Simulation summary

formula; symmetry; system; method; result
ZrCrSi; Pnma; -; r2SCAN meta-GGA; "density ρ 5.77 g cm⁻³; E_hull (compound itself excluded from the hull) 25 meV atom⁻¹; atomization energy per atom 5.25 eV per atom; Fermi-level density of states 0.58 per eV per atom"
YNiGe2; Cmcm; -; r2SCAN meta-GGA; "density ρ 6.91 g cm⁻³; E_hull (compound itself excluded from the hull) -16 meV atom⁻¹; atomization energy per atom 4.87 eV per atom; Fermi-level density of states 0.39 per eV per atom"
triclinic ScMn₈Y₇Te₈O₄₈; #2; -; r2SCAN+U; "density ρ 5.42 g cm⁻³; E_hull (compound itself excluded from the hull) 7 meV atom⁻¹"
tetragonal Rh₈Ru; #139; -; r2SCAN meta-GGA; "density ρ 12.46 g cm⁻³; E_hull (compound itself excluded from the hull) -1 meV atom⁻¹; atomization energy per atom 5.54 eV per atom; Fermi-level density of states 1.03 per eV per atom"
triclinic Sn₈Cd₇MoSb₈As₈; #1; -; r2SCAN+rVV10; "density ρ 5.74 g cm⁻³; E_hull (compound itself excluded from the hull) 91 meV atom⁻¹; atomization energy per atom 2.84 eV per atom"
LiSr2Pt4Si3; P-4m2; -; r2SCAN meta-GGA; "density ρ 9.50 g cm⁻³; E_hull (compound itself excluded from the hull) 19 meV atom⁻¹; atomization energy per atom 5.15 eV per atom; Fermi-level density of states 0.51 per eV per atom"
orthorhombic lanthanum vanadium trioxide; -; -; r2SCAN+U; "density ρ 6.51 g cm⁻³; E_hull (compound itself excluded from the hull) -61 meV atom⁻¹"
D0a Ni₃Ta; -; -; r2SCAN meta-GGA; "density ρ 12.30 g cm⁻³; E_hull (compound itself excluded from the hull) 5 meV atom⁻¹; Fermi-level density of states 0.59 per eV per atom"
orthorhombic GdNa₂Cl₅; #62; -; r2SCAN meta-GGA; "density ρ 3.33 g cm⁻³; E_hull (compound itself excluded from the hull) 8 meV atom⁻¹; atomization energy per atom 3.93 eV per atom"
cubic Pt₇La; #225; nonmagnetic calculation; r2SCAN meta-GGA; "density ρ 18.53 g cm⁻³; atomization energy per atom 5.83 eV per atom; Fermi-level density of states 1.087 per eV per atom"
rhombohedral MoB₃ (molybdenum triboride); #166; -; DFT (PBEsol); "density ρ 5.90 g cm⁻³; E_hull (compound itself excluded from the hull) 19 meV atom⁻¹; Fermi-level density of states 0.11 per eV per atom"
hexagonal Au₆Sr₂Si₃; #189; -; r2SCAN meta-GGA; "density ρ 10.47 g cm⁻³; E_hull (compound itself excluded from the hull) 33 meV atom⁻¹; atomization energy per atom 3.98 eV per atom; Fermi-level density of states 0.46 per eV per atom"
triclinic Y₁₃Gd₃O₂₄; #1; -; r2SCAN meta-GGA; "density ρ 5.54 g cm⁻³; E_hull (compound itself excluded from the hull) 1 meV atom⁻¹; atomization energy per atom 7.19 eV per atom"
trigonal La₄S₂I₃; #164; -; r2SCAN+rVV10; "density ρ 5.77 g cm⁻³; E_hull (compound itself excluded from the hull) 18 meV atom⁻¹; atomization energy per atom 4.99 eV per atom; Fermi-level density of states 0.60 per eV per atom"
cubic VSrO₃; -; -; DFT (PBEsol); "density ρ 5.60 g cm⁻³; E_hull (compound itself excluded from the hull) -47 meV atom⁻¹; Fermi-level density of states 0.31 per eV per atom"
hexagonal V₂Sc₃Si₃; #193; -; r2SCAN meta-GGA; "density ρ 4.00 g cm⁻³; E_hull (compound itself excluded from the hull) 25 meV atom⁻¹; atomization energy per atom 5.15 eV per atom; Fermi-level density of states 0.29 per eV per atom"
ZnAlSbTe; Pmm2; -; r2SCAN+rVV10; "density ρ 4.94 g cm⁻³; E_hull (compound itself excluded from the hull) 45 meV atom⁻¹; atomization energy per atom 3.02 eV per atom"
orthorhombic Ti₂Hf; #63; nonmagnetic calculation; r2SCAN meta-GGA; "density ρ 7.99 g cm⁻³; atomization energy per atom 5.21 eV per atom; Fermi-level density of states 0.867 per eV per atom"
cubic Al₁₆Pd₇Nb₆; #225; -; r2SCAN+rVV10; "density ρ 6.47 g cm⁻³; E_hull (compound itself excluded from the hull) 111 meV atom⁻¹; atomization energy per atom 5.12 eV per atom; Fermi-level density of states 0.43 per eV per atom"
orthorhombic Al₅Ir₆Mg; #71; -; r2SCAN meta-GGA; "density ρ 13.43 g cm⁻³; E_hull (compound itself excluded from the hull) -16 meV atom⁻¹; atomization energy per atom 6.19 eV per atom; Fermi-level density of states 0.10 per eV per atom"
cubic GaTb₁₆P₁₅; #229; -; r2SCAN meta-GGA; "density ρ 6.88 g cm⁻³; E_hull (compound itself excluded from the hull) 40 meV atom⁻¹; Fermi-level density of states 0.20 per eV per atom"
tetragonal Sn₃NaSe₄; #139; -; r2SCAN+rVV10; "density ρ 5.70 g cm⁻³; E_hull (compound itself excluded from the hull) 19 meV atom⁻¹; atomization energy per atom 3.43 eV per atom; Fermi-level density of states 0.35 per eV per atom"
Bi2OSe2; P4/nmm; -; r2SCAN+D4; "density ρ 8.20 g cm⁻³; E_hull (compound itself excluded from the hull) 30 meV atom⁻¹"
tetragonal MnMo₂B₂; #127; -; r2SCAN meta-GGA; "density ρ 8.36 g cm⁻³; E_hull (compound itself excluded from the hull) -64 meV atom⁻¹; atomization energy per atom 5.87 eV per atom; Fermi-level density of states 0.33 per eV per atom"